Cl-terminated Si(100)-(2×1), one Cl per dimer atom, etch step (*Si)2SiCl2 + HCl(g) → (*Si)SiCl3 + *SiH (HCl breaking the Si-Si back bond; once the site has reacted with 1 HCl), 1.18 nm² slab cell | HSE06-D3(BJ)//r2SCAN+rVV10 (remark: not checked against measurements; includes the strain of a crowded layer) | pre-reaction adsorption energy, negative for a bound state -0.20 eV | E(product) − E(separated reactants) -0.48 eV
α-cristobalite SiO2(101) functionalized with 4.9 NH2 groups per square nanometer, reaction NH2* + aniline → NHPh* + NH3 (surface group's replacement), A_cell = 1.63 nm² | rev-vdW-DF2//r2SCAN+rVV10 (remark: not checked against measurements; the surface is metastable, as it has a lower form) | adsorption energy prior to reaction (negative values indicate binding) -0.68 eV | reaction energy from separated reactants to separated products -0.22 eV | reaction energy ΔE from non-interacting reactants to adsorbed products, desorption not included -0.64 eV | gaseous product desorption energy 0.42 eV